K2RbFrBr2Cl2 (P2/m, No. 10)
functional: DFT (PBEsol)
conduction-band effective mass: 0.38 m_0